First-principles data

amorphous SiBCN with 8% H (modelled as Si28B24N54C8H10), reaction B-C + NH3 → B-NH2 + H-C of one molecule with one B-C bond, at one 1.62 Å bond picked as typical, with the attacked B bonded to 2 N and 1 C, and the leaving C to 3 B and 1 Si at angles of 104°, 113° and 133° to the bond, with the molecule beside it, before it reacts
functional: r²SCAN+rVV10
remark: the glass is a bond-switching model; other bonds change too
B–C distance (attacked atom to leaving atom): 1.60 angstrom
interatomic distance from the attacked B center to the N of the reacting molecule: 2.96 angstrom
distance between the N of the molecule and the transferred H: 1.02 angstrom
C(leaving)–H(transferred) distance: 3.62 angstrom